Computed values

With r²SCAN, we obtain for MoMgSr₂O₆ (I4/m) (at 300 K) a lattice thermal conductivity κ_L of 2.1 W m-1 K-1, an isotopically pure lattice thermal conductivity of 2.1 W m-1 K-1, a phonon thermal conductivity κ_ph in grains of size 100 nm of 2.0 W m-1 K-1, a lattice contribution to the thermal diffusivity of 0.78 mm²/s and an anharmonic linewidth/frequency (heat-capacity-weighted, %) of 5.4.
Calculations on BaB₂S₃O₁₃ (Pnma) (at 300 K) with r²SCAN yield a lattice thermal conductivity κ_L of 1.8 W m-1 K-1, an isotopically pure lattice thermal conductivity of 1.8 W m-1 K-1, a phonon thermal conductivity κ_ph in grains of size 100 nm of 1.5 W m-1 K-1, a lattice contribution to the thermal diffusivity of 0.93 mm²/s and an anharmonic linewidth/frequency (heat-capacity-weighted, %) of 1.8.